| compound | space group | theory | calculated lowest direct bandgap [eV] |
|---|---|---|---|
| RbCoRhSe$_3$ | #11 | HSE | 1.96 |
| Sc2NpO6 | P42/mnm | HSE | 3.73 |